Ta-Mo compound TaMo, (010) thin film, about 14 Å thick ({110} on the underlying cubic axes) / DFT (r2SCAN) / work function 4.72 eV
(010) monoclinic HfZrCN surface [P21/m], 6.5 Å film / DFT (PBE) / work function 3.34 eV